Calculated properties

Compound; System; Functional; Remark; Result
gas-phase reaction Si(OCH3)3(CH2CH2CH3) + B(OH)(OSiH3)2 → Si(OCH3)2(CH2CH2CH3)(OB(OSiH3)2) + CH3OH; "second reactant: a molecular model of boron's hydroxyl; surface modeled: silica"; PW6B95-D3(BJ)//ωB97X-D3(BJ); not checked against measurements; H(products) − H(reactants) at 298 K -10.2 kJ mol⁻¹
gas-phase reaction Ru(allyl)2(CO)2 + H2 → Ru(allyl)H(CO)2 + propene; -; ωB97M-V//PBE0-D3(BJ); not checked against measurements; "molar enthalpy of reaction, Δ_rH_m, at 298 K 24.8 kJ mol⁻¹; reaction Gibbs energy, ΔrG, at T = 298 K and p = 1 bar 1 kJ mol⁻¹; reaction Gibbs energy, ΔrG, at T = 500 K and p = 1 bar -15 kJ mol⁻¹; reaction Gibbs energy, ΔrG, at T = 700 K and p = 1 bar -29 kJ mol⁻¹"
gas-phase addition MoO2(acac)2 + HCl → MoO(acac)2(OH)Cl; acac: acetylacetonate; r2SCAN-D4//ωB97X-D3(BJ); not checked against measurements; H(products) − H(reactants) at 298 K -4.3 kJ mol⁻¹
gas-phase abstraction reaction of MoCl5 with SiH3 to give MoCl4 and SiH3Cl; -; ωB97M-V//ωB97X-D3(BJ); this method missed its lab check on transition metals' reaction enthalpies; "H(products) − H(reactants) at 298 K -302.8 kJ mol⁻¹; ΔGr at 1 bar and 100 °C -301.8 kJ mol⁻¹; ΔGr at 1 bar and 200 °C -301.0 kJ mol⁻¹; ΔGr at 1 bar and 300 °C -300.0 kJ mol⁻¹; ΔGr at 1 bar and 400 °C -299.0 kJ mol⁻¹"
gas-phase reaction CH3NCHC(CH2)OH → CH2C(OH)CHN + CH3; -; CCSD(T)//PBE0-D3(BJ); -; 298 K enthalpy of reaction 331.0 kJ mol⁻¹
gas-phase reaction Si(NMe2)3(OEt) → SiH(NMe2)3 + MeCHO; -; ωB97M-V//PBE0-D3(BJ); not checked against measurements; "molar enthalpy of reaction, Δ_rH_m, at 298 K 184.8 kJ mol⁻¹; reaction Gibbs energy, ΔrG, at T = 298 K and p = 1 bar 130 kJ mol⁻¹; reaction Gibbs energy, ΔrG, at T = 500 K and p = 1 bar 92 kJ mol⁻¹; reaction Gibbs energy, ΔrG, at T = 700 K and p = 1 bar 54 kJ mol⁻¹"
gas-phase ligand-exchange reaction TiCl4 + Zn(C2H5)2 → Ti(C2H5)Cl3 + Zn(C2H5)Cl; -; PW6B95-D3(BJ)//ωB97X-D3(BJ); not checked against measurements; H(products) − H(reactants) at 298 K -21.8 kJ mol⁻¹
gas-phase reaction Al(N(CH3)2)2(CH3O) → Al(N(CH3)2)2 + CH3O; -; r2SCAN-D4//PBE0-D3(BJ); not checked against measurements; 298 K enthalpy of reaction 444.7 kJ mol⁻¹
gas-phase reaction S(OEt)2 → S(OH)(OEt) + C2H4; -; CCSD(T)//PBE0-D3(BJ); not checked against measurements; molar enthalpy of reaction, Δ_rH_m, at 298 K 68.1 kJ mol⁻¹
gas-phase reaction Si(nPr)Cl3 + HF → SiFCl3 + C3H8; -; ωB97M-V//PBE0-D3(BJ); -; "molar enthalpy of reaction, Δ_rH_m, at 298 K -117.0 kJ mol⁻¹; reaction Gibbs energy, ΔrG, at T = 298 K and p = 1 bar -121 kJ mol⁻¹; reaction Gibbs energy, ΔrG, at T = 500 K and p = 1 bar -126 kJ mol⁻¹; reaction Gibbs energy, ΔrG, at T = 700 K and p = 1 bar -130 kJ mol⁻¹"
homogeneous gas reaction MoO2I2 + BH3 → MoH(O)(BH2O)I2 (addition route); -; r2SCAN-D4//ωB97X-D3(BJ); not checked against measurements; H(products) − H(reactants) at 298 K -100.8 kJ mol⁻¹
gas-phase formation of Nb(SiH3)F4 and SiH3F from NbF5 and Si2H6 by silylation; -; PBE0-D3(BJ)//ωB97X-D3(BJ); not checked against measurements; H(products) − H(reactants) at 298 K 38.3 kJ mol⁻¹
gas-phase reaction Zn(OEt)2 + H2O → Zn(OH)(OEt) + EtOH; -; ωB97M(2)//PBE0-D3(BJ); not checked against measurements; molar enthalpy of reaction, Δ_rH_m, at 298 K -1.6 kJ mol⁻¹
gas-phase reaction RuO4 + SiH3NHSiH3 → RuO3(N(SiH3)2)(OH); "second reactant: a molecular model of an imide bridge; surface modeled: silicon nitride"; PBE0-D3(BJ)//ωB97X-D3(BJ) (ωB97X-V for some structures); "not checked against measurements; a species has a lower, rearranged form"; H(products) − H(reactants) at 298 K 100.3 kJ mol⁻¹
gas-phase reaction Al(iBu)3 + H2O → Al(iBu)2(OH) + isobutane; -; ωB97M(2)//PBE0-D3(BJ); not checked against measurements; molar enthalpy of reaction, Δ_rH_m, at 298 K -145.5 kJ mol⁻¹
gas-phase ligand-exchange reaction BBr3 + Zn(C2H5)2 → BBr2CH2CH3 + Zn(C2H5)Br; -; PBE0-D3(BJ)//ωB97X-D3(BJ); not checked against measurements; H(products) − H(reactants) at 298 K -139.2 kJ mol⁻¹
gas-phase reaction NbF5 + SiH4 → NbHF4 + SiH3F; -; r2SCAN-D4//PBE0-D3(BJ); not checked against measurements; molar enthalpy of reaction, Δ_rH_m, at 298 K 54.5 kJ mol⁻¹
gas-phase reaction Nb(OtBu)5 + H2O → Nb(OH)(OtBu)4 + tBuOH; -; ωB97M(2)//PBE0-D3(BJ); not checked against measurements; molar enthalpy of reaction, Δ_rH_m, at 298 K 2.7 kJ mol⁻¹
gas-phase reaction Rh(EtCp)(cod) + NH3 → Rh(NH2)(cod) + EtCpH; cod: 1,5-cyclooctadiene; ωB97M-V//PBE0-D3(BJ); not checked against measurements; "molar enthalpy of reaction, Δ_rH_m, at 298 K 216.2 kJ mol⁻¹; reaction Gibbs energy, ΔrG, at T = 298 K and p = 1 bar 200 kJ mol⁻¹; reaction Gibbs energy, ΔrG, at T = 500 K and p = 1 bar 188 kJ mol⁻¹; reaction Gibbs energy, ΔrG, at T = 700 K and p = 1 bar 175 kJ mol⁻¹"
gas-phase reaction MoO2Br2 + Si(NH2)(OSiH3)3 → MoO(NHSi(OSiH3)3)(OH)Br2; "second reactant: a molecular model of an amino group on oxide; surface modeled: silicon oxynitride"; ωB97M-V//ωB97X-D3(BJ); "not checked against measurements; the new group bends back onto the metal, which a surface may not allow"; "H(products) − H(reactants) at 298 K -5.7 kJ mol⁻¹; ΔGr at 1 bar and 100 °C 77.7 kJ mol⁻¹; ΔGr at 1 bar and 200 °C 99.8 kJ mol⁻¹; ΔGr at 1 bar and 300 °C 121.6 kJ mol⁻¹; ΔGr at 1 bar and 400 °C 143.1 kJ mol⁻¹"
gas-phase reaction Al(CH3)3 + Si(NH2)(OSiH3)3 → Al(CH3)2(NH2) + Si(CH3)(OSiH3)3; "second reactant: a molecular model of an amino group on oxide; surface modeled: silicon oxynitride"; r2SCAN-D4//ωB97X-D3(BJ); not checked against measurements; H(products) − H(reactants) at 298 K -41.0 kJ mol⁻¹
gas-phase reaction Mo(NEt2)6 + H2O → Mo(NEt2)5(OH) + HNEt2; -; ωB97M-V//PBE0-D3(BJ); "not checked against measurements; a species has a lower, rearranged form"; "molar enthalpy of reaction, Δ_rH_m, at 298 K -65.6 kJ mol⁻¹; reaction Gibbs energy, ΔrG, at T = 298 K and p = 1 bar -86 kJ mol⁻¹; reaction Gibbs energy, ΔrG, at T = 500 K and p = 1 bar -99 kJ mol⁻¹; reaction Gibbs energy, ΔrG, at T = 700 K and p = 1 bar -111 kJ mol⁻¹"
gas-phase reaction GaBr3 + HF → GaFBr2 + HBr; -; ωB97M-V//PBE0-D3(BJ); -; "molar enthalpy of reaction, Δ_rH_m, at 298 K 39.8 kJ mol⁻¹; reaction Gibbs energy, ΔrG, at T = 298 K and p = 1 bar 35 kJ mol⁻¹; reaction Gibbs energy, ΔrG, at T = 500 K and p = 1 bar 32 kJ mol⁻¹; reaction Gibbs energy, ΔrG, at T = 700 K and p = 1 bar 28 kJ mol⁻¹"
gas-phase reaction CH3N(CH3)CH2CHNCH3 → CH3N(CH3)CH2CHN + CH3; -; optB88-vdW//PBE0-D3(BJ); not checked against measurements; 298 K enthalpy of reaction 292.2 kJ mol⁻¹